Simulation summary

1. zirconium tungstate (C2/c): DFT-HSE06 total magnetic moment per atom 0.00 Bohr magnetons per atom
2. Sn(NH3)ICl (P1): r2SCAN+rVV10 total magnetic moment per atom 0.00 Bohr magnetons per atom
3. Pb2ThZrO6 (P4bm): DFT-HSE06 total magnetic moment per atom 0.00 Bohr magnetons per atom
4. SrFe2OS2 (Pmmn): DFT-r2SCAN total magnetic moment per atom 0.00 Bohr magnetons per atom
5. strontium hafnium sulfide (R-3): DFT-r2SCAN total magnetic moment per atom 0.00 Bohr magnetons per atom
6. Pt5HgZn4 (P4/mmm): DFT-r2SCAN total magnetic moment per atom 0.00 Bohr magnetons per atom
7. RaBa4Nb2O9 (I4mm): DFT-r2SCAN total magnetic moment per atom 0.00 Bohr magnetons per atom
8. Hf3Te2 (I4/mmm): rev-vdW-DF2 total magnetic moment per atom 0.00 Bohr magnetons per atom
9. Ir2WO6 (P42/mnm): r2SCAN+U total magnetic moment per atom 0.00 Bohr magnetons per atom
10. Mg7CrS8 (I4/mmm): DFT-r2SCAN (remark: the magnetic order is undecided) total magnetic moment per atom 0.25 Bohr magnetons per atom
11. rhombohedral AgBiSe2 (R-3m): DFT-HSE06 total magnetic moment per atom 0.00 Bohr magnetons per atom
12. θ-CuAl2 (I4/mcm): DFT (LDA) total magnetic moment per atom 0.00 Bohr magnetons per atom